Simulation summary

wurtzite gallium mononitride (P6_3mc), Mn substituting for Ga (Mn_Ga), charge +2, spin 1, about C3v symmetry, nucleus: Ga with 4 N at 1.94 to 1.95 Å, 5.51 Å from the atom with the most spin, mean of 3 alike / PBEsol on HSE06 geometries (remark: the isotropic part lacks core polarization) / ⁶⁹Ga isotropic hyperfine coupling: 0.67 MHz / dipolar hyperfine coupling T(⁶⁹Ga) (A∥ = A_iso + 2T): 0.10 MHz
elemental silicon-I, Sn–S defect pair (Sn_Si–S_Si), charge 0, atom: S with 3 Si at 2.43 to 2.45 Å and 1 Sn at 2.63 Å, part of the defect / HSE06 ΔSCF on r2SCAN geometries (remark: such values missed their lab check, which had only other elements; one k-point can split like atoms by about 0.3 eV; less sure, as charge may have moved towards the hole) / ΔE_B(S 2p) relative to S_Si (q = 0): -0.15 eV
gas-phase dissociative electron attachment e⁻ + Zn(SiMe3)2 → Zn(SiMe3)⁻ + SiMe3 / ωB97M-V//ωB97X-D3(BJ) (remark: not checked against measurements) / thermochemical reaction threshold ΔE(0 K): 1.92 eV
m-zirconium oxide, Rh substituting for Zr (Rh_Zr), μ_tot(q = +2) = 3 μB, μ_tot(q = +1) = 2 μB / DD-r2SCAN (remark: the same atoms are lower as another defect; such values missed their lab check) / vertical emission energy for radiative capture of an electron by the defect in charge state +2: 3.97 eV
amorphous 1:3:2 indium-gallium-zinc oxide, Ga atom (bonded to 4 O; 3.45 Å from the defect) at interstitial H (charge -1; as a hydroxyl; nearest metals Zn at 2.4 Å, Zn at 2.5 Å, Ga at 2.5 Å, Zn at 2.8 Å and In at 3.1 Å) / HSE06 on r2SCAN geometries (remark: such values missed their lab check; a learned potential made the glass; metals trap two of the electrons, and in HSE06 such forms are almost never as stable as charge +1; includes a lasting rearrangement of the glass) / C_Q(⁷¹Ga): -21.9 MHz
hydrolytic cleavage of the boron–oxygen bond of the B2O3 model compound B(OH)2-OB(OH)2 by H2O in an aqueous medium, in neat water with 3 additional explicit waters, associative route / ωB97M-V/SMD//B3LYP-D4 (remark: this method missed its lab check) / ΔE‡_elec(gas) contribution to ΔG‡ (25 °C): 27.0 kJ/mol / implicit-solvent correction to the activation free energy at 25 °C: -28.7 kJ/mol / ΔZPE term of the free-energy barrier ΔG‡ at 25 °C: 5.6 kJ/mol / thermal enthalpy contribution to the Gibbs free energy of activation at 25 °C: -1.4 kJ/mol / contribution of the entropy of activation to ΔG‡ at 25 °C (−TΔS‡): 46.5 kJ/mol
θ-Al2O3 (C2/m), N on O's site next to a vacancy of Al, charge +3, at a 3-fold site of O, Cs symmetry, local vibrational mode: the 2nd highest of 2 / r2SCAN meta-GGA (remark: its lab check passed, but had no case like this) / harmonic ¹⁴N → ¹⁵N isotope shift for the defect N atom: -21.4 cm-1
hydroxylated α-cristobalite SiO2(101) (single silanols, 4.9 OH/nm²), surface O atom (bonded to H and Si, and to Mg of the adsorbate; 0.2 Å above the adsorbate-free surface's top heavy atom) beside intact adsorbed MgCp2, adsorbed at a surface density of 0.61 × 10¹⁴ per cm² / HSE06 ΔSCF on r2SCAN+rVV10 geometries (remark: its lab check passed, but had no case like this; partly dissociated, with a bond stretched by over 18%) / BE(O 1s) relative to E_vac of the surface prior to adsorption (single-line experimental calibration): 538.82 eV / O 1s relative binding energy (substrate line set to zero): 0.87 eV